According to PBEsol, Al$_7$NiPt$_2$Ru$_4$ in P4mm (-2.4% strain applied along the [110] axis) has a V/N of 13.1 A^3/atom.
According to PBE, cubic perovskite SnMgO$_3$ has a G$_{Hill}$ of 69.38 GPa, an E$_{VRH}$ of 180.9 GPa, a c$_{11}$ of 294.6 GPa, a c$_{12}$ of 83.49 GPa and a c$_{44}$ of 52.06 GPa.
According to PBEsol, ordered Cd$_{0.8}$Hg$_{0.2}$S in P3m1 (-0.8% strain applied along the [0001] axis) has a V/N of 24.9 A^3/atom.
At the rev-vdW-DF2 level, WMoS2Te2 in P3m1 (+6.75% shear strain between [1-100] and [11-20]) shows a computed minimum direct energy gap of 1.282 eV.
At the PBEsol level, Ag$_3$RbO$_2$ in P-3m1 (same cell size and shape as CsAg$_3$O$_2$) shows a computed bandgap energy of 1.25 eV.
At the LDA (VWN) level, AgCo$_2$Ta in P4/mmm (remark: doubtful) shows a density of electronic states g(E) within roughly 0.2 eV on either side of the Fermi level of 0.163 states/eV per atom.
According to SevenNet-l3i5 (machine-learned potential), ordered InP$_{0.5}$As$_{0.5}$ in P-4m2 (at 2 GPa) (remark: without LO-TO splitting) has a top zone-centre optical mode of 320 1/cm.
At the SevenNet-0 (machine-learned potential) level, WSnO$_5$ in Pm ((001) in-plane biaxial strain of +1.5%) shows a V/N of 14.7 A^3/atom.
At the SevenNet-l3i5 (machine-learned potential) level, AuGaSSe in R3m (remark: without LO-TO splitting) shows a top zone-centre optical mode of 203 1/cm.
According to SevenNet-0 (machine-learned potential), Er<sub>2</sub>CuAl<sub>3</sub> in #166 (uniaxial strain ∥ [0001]: +0.8%) has a V/N of 19.0 A^3/atom.
According to CHGNet 0.3.0+D3(BJ) (machine-learned potential), Ag3Cu5O4 in Cm (-1.5% biaxial strain in the (001) plane) has an E$_{strained}$ − E$_{unstrained}$ of 0.757 meV atom⁻¹ and an average of the two in-plane principal stresses (tension taken as positive) of -0.479 GPa.
According to LDA, HfW$_2$Si$_6$ in C2/m (same cell size and shape as W$_2$MoSi$_6$) has a density of electronic states g(E) within roughly 0.2 eV on either side of the Fermi level of 0.213 states/eV per atom.
According to r2SCAN, Ga3P2As in P3m1 has a computed minimum direct energy gap of 1.477 eV.
According to PBEsol, KSe in P-62m (same cell size and shape as KTe) has a lowest q = 0 optical phonon frequency ν$_{opt}$ (minus sign if imaginary) of 28.24 1/cm.
According to vdW-DF-C09, Nb$_4$Ta$_2$HfN$_7$ in Cm ((001) biaxial strain, ε$_∥$ = +1%, ε$_⊥$ = 0) has a density of electronic states g(E) within roughly 0.4 eV on either side of the Fermi level of 0.372 states/eV per atom.
At the r2SCAN level, CoNiF6 in P42nm shows a net magnetization of 0.38 μB per atom.
At the PBE level, Mg5CdO6 in P2/m shows a hole effective mass (harmonic mean over directions) of 1.121 m₀.
According to PBEsol, Cu2NiSn in Fm-3m has a density of electronic states g(E) within roughly 0.2 eV on either side of the Fermi level of 0.420 states/eV per atom and a mean Fermi velocity ⟨v$_F$⟩ of 7.582 10⁵ m/s.
At the PBE level, InN in F-43m ((001) in-plane biaxial strain of -0.8%) shows an E$_{strained}$ − E$_{unstrained}$ of 0.846 meV atom⁻¹ and an average of the two in-plane principal stresses (tension taken as positive) of -1.047 GPa.
According to rev-vdW-DF2, ZnSn$_3$O$_4$ in R3m has a V/N of 17.0 A^3/atom.
According to PBE0@PBE, a two-dimensional structure of InSe has an electron affinity (EA) of 3.88 eV.
At the PBE level, ordered ZnSe$_{0.5}$Te$_{0.5}$ in P3m1 shows a V/N of 26.6 A^3/atom.
At the PBEsol level, a sheet of SnSe shows an electron affinity (EA) of 3.51 eV.
According to r²SCAN+D4, Al$_3$As$_2$Sb in Cm has an electron band mass of 0.32 m₀.